formula	system	functional	remark	energy of solution of bixbyite Gd₂O₃ with formation of monoclinic HfO₂ [eV per Gd]
isolated slab with 6 metal-atom layers built from bulk ferroelectric Pca21 Hf₀.₅Zr₀.₅O₂ in the (100) orientation	polar axis c, Hf and Zr in alternate planes, 1×2 cell, bare, doped with 2 Gd for Hf and 1 O vacancy per 51 Å² cell, dopants in the middle layers	r²SCAN+rVV10	not checked against measurements; the doped film is only metastable	0.640